Within r2SCAN+rVV10 + harmonic transition-state theory on rescaled rev-vdW-DF2 geometries and vibrations, N diffusion toward the bulk at the Ru(10-11) surface (most weakly bound atom of a 10.6 atoms/nm² N adlayer (7 per cell), the rest remaining adsorbed, from its most stable subsurface site within 2.15 Å of the surface to its most stable site at a depth of 2.15–4.3 Å) (remark: not checked against measurements) is found to have a log₁₀(k/s⁻¹) at 200 °C of -2.2, a log₁₀(k/s⁻¹) at 300 °C of 0.5 and a log₁₀(k/s⁻¹) at 400 °C of 2.4. inward diffusion of B at the TiN(100) surface (1.4 × 10¹⁴ B atoms/cm², from the preferred adsorption site to the preferred site up to 2.15 Å below the surface) was studied in BEEF-vdW + harmonic transition-state theory on rescaled rev-vdW-DF2 geometries and vibrations (remark: not checked against measurements; magnetic, but relaxed without spin; the highest saddle may be that of a move along the surface; the saddle leads to a state with a displaced host atom), where its log₁₀(k/s⁻¹) at 200 °C equals -13.4, its log₁₀(k/s⁻¹) at 300 °C equals -8.9 and its log₁₀(k/s⁻¹) at 400 °C equals -5.8. F diffusion into the Si-terminated IrSi(011) surface (in the b < a < c setting, F surface density 1.3 atoms/nm², from the most stable site in the top 2.15 Å to the most stable site 2.15 to 4.3 Å below the surface) was studied in r2SCAN+rVV10 + harmonic transition-state theory on rescaled rev-vdW-DF2 geometries and vibrations (remark: not checked against measurements; a host atom moved far off its site; a whole plane shifted sideways, so it may depend on the slab's size), where its log₁₀(k/s⁻¹) at 200 °C equals 1.1, its log₁₀(k/s⁻¹) at 300 °C equals 3.1 and its log₁₀(k/s⁻¹) at 400 °C equals 4.5. The reaction Si-H + CH3OH → Si-OCH3 + H2 of one molecule with one Si-H bond in amorphous SiC:H dielectric whose H atomic fraction is 42% (represented by Si40C44H60) (one typical site, r(Si–H) = 1.48 Å, CN of attacked Si = 1 H + 3 C, CN of leaving H = 1 Si) was studied in transition-state theory on r2SCAN+rVV10 (remark: not checked against measurements; the glass is a bond-switching model; may be several orders of magnitude too high; no tunnelling or back reaction), where its decadic logarithm of the rate coefficient in s⁻¹ for a molecule in the site neighbouring the bond at 25 °C equals -27.6 and its common logarithm of the rate per bond in s⁻¹ at sorption equilibrium with 1 bar of gas at 25 °C equals -36.9. Within RPBE + harmonic transition-state theory on rescaled rev-vdW-DF2 geometries and vibrations, outward diffusion of B at the Rh(110) surface (1.6 B atoms/nm², from its most stable site up to 2.15 Å deep to that on the surface) (remark: not checked against measurements; a host atom moved far off its site) is found to have a log₁₀(k/s⁻¹) at 200 °C of 10.5, a log₁₀(k/s⁻¹) at 300 °C of 10.9 and a log₁₀(k/s⁻¹) at 400 °C of 11.2. F diffusion into the Co/Si-terminated CoSi2(110) surface (weakest-bound atom of a 4.9 atoms/nm² F adlayer (4 per supercell), from its preferred adsorption site to its preferred subsurface site in the top 2.15 Å, others still adsorbed) was studied in BEEF-vdW + harmonic transition-state theory on rescaled rev-vdW-DF2 geometries and vibrations (remark: not checked against measurements), where its log₁₀(k/s⁻¹) at 200 °C equals -32.0, its log₁₀(k/s⁻¹) at 300 °C equals -24.2 and its log₁₀(k/s⁻¹) at 400 °C equals -18.8. Within BEEF-vdW + harmonic transition-state theory on rescaled rev-vdW-DF2 geometries and vibrations, N diffusion into the Ni/Si-terminated NiSi(010) surface (in the b < a < c setting, the least strongly adsorbed atom of 10.4 N atoms/nm² (6 atoms/cell), the others still on the surface, from the most stable adsorbed site to the most stable site in the top 2.15 Å) (remark: not checked against measurements; a lower route may have been missed; the saddle leads to a state with a displaced host atom) is found to have a log₁₀(k/s⁻¹) at 200 °C of -2.6, a log₁₀(k/s⁻¹) at 300 °C of 0.1 and a log₁₀(k/s⁻¹) at 400 °C of 2.1. diffusion of subsurface F toward the Al/Ir-terminated IrAl(110) surface (least tightly bound of 3 adsorbed F per cell (5.9 per nm²), returning to its most stable surface site from its most stable site up to 2.15 Å below, with the others kept on the surface) was studied in BEEF-vdW + harmonic transition-state theory on rescaled rev-vdW-DF2 geometries and vibrations (remark: not checked against measurements; a whole plane shifted sideways, so it may depend on the slab's size; the saddle leads to a state with another adatom moved), where its log₁₀(k/s⁻¹) at 200 °C equals 12.6, its log₁₀(k/s⁻¹) at 300 °C equals 12.7 and its log₁₀(k/s⁻¹) at 400 °C equals 12.7. outward diffusion of H at the Pt(111) surface (the most weakly bound atom of an adsorbed layer of 10.6 H atoms/nm² (5 per cell), with the others left on the surface, from its most stable site up to 2.15 Å deep to that on the surface, no tunneling) was studied in RPBE + harmonic transition-state theory on rescaled rev-vdW-DF2 geometries and vibrations (remark: not checked against measurements), where its log₁₀(k/s⁻¹) at 200 °C equals 11.5, its log₁₀(k/s⁻¹) at 300 °C equals 11.8 and its log₁₀(k/s⁻¹) at 400 °C equals 12.0. Within transition-state theory on r2SCAN+rVV10, the reaction Si-O + HBr → Si-Br + H-O of one molecule with one Si-O bond in Hf2Si2O5N2 in non-crystalline form (a single typical 1.67 Å bond between the attacked Si (bound to 2 O, 2 N) and the leaving O (bound to 2 Si, bond angle 129°)) (remark: not checked against measurements; a learned potential made the glass; other bonds change too; the search is unsure in glasses with a metal; the highest of 2 saddles; includes the molecule's move from another atom, where it may react more easily; no tunnelling or back reaction) is found to have a decadic logarithm of the rate coefficient in s⁻¹ for a molecule in the site neighbouring the bond at 400 °C of 11.9 and a decadic logarithm of the rate coefficient in s⁻¹ for a molecule in the site neighbouring the bond at 900 °C of 12.1. The reaction W-O + H2S → W-SH + H-O of one molecule with one W-O bond in amorphous WO3 (at one 1.81 Å bond picked as typical, with the attacked W bonded to 4 O, and the leaving O to 2 W at an angle of 124° to the bond) was studied in transition-state theory on r2SCAN+rVV10 (remark: not checked against measurements; a learned potential made the glass; its cells are open ones, with large voids; may be several orders of magnitude too high; the search is unsure in glasses with a metal; the attacked bond doesn't fully break; no tunnelling or back reaction), where its decadic logarithm of the rate coefficient in s⁻¹ for a molecule in the site neighbouring the bond at 25 °C equals -6.4 and its common logarithm of the rate per bond in s⁻¹ at sorption equilibrium with 1 bar of gas at 25 °C equals -7.1. Within r2SCAN+rVV10 + harmonic transition-state theory on rescaled rev-vdW-DF2 geometries and vibrations, F diffusion into the Al-terminated NiAl(100) surface (fluorine at 1.5 atoms per nm², moving from its lowest energy minimum at depths up to 2.15 Å to its lowest at depths of 2.15 to 4.3 Å) (remark: not checked against measurements) is found to have a log₁₀(k/s⁻¹) at 200 °C of 1.7, a log₁₀(k/s⁻¹) at 300 °C of 3.6 and a log₁₀(k/s⁻¹) at 400 °C of 4.9.